First-principles data

When the initial uptake of (cyclopentadienyl)tris(dimethylamido)hafnium after the inhibitor butanal (100 Pa; a layer with a one-molecule gap in each cell wherever it stays) on clean (0001) surface of ruthenium in comparison with amorphous HfO2 bearing 6.7 OH per square nanometer (precursor pressure at the surface 10 Pa) is calculated with transition-state theory on optB88-vdW//r²SCAN+rVV10 (no better than guessing on published processes) (remark: r2SCAN+rVV10 missed its lab check on sticking probabilities; first steps on ideal surfaces, not a film's selectivity; one patch of a glass that a learned potential made; this approach missed its lab check on selectivity; uptake on HfO2 is rough; uptake on Ru(0001) may be too high), the log10 of the Ru(0001)/HfO2 uptake rate ratio at 150 °C is -3.6, the log10 of the Ru(0001)/HfO2 uptake rate ratio at 250 °C is -5.0 and the log10 of the Ru(0001)/HfO2 uptake rate ratio at 350 °C is -5.9.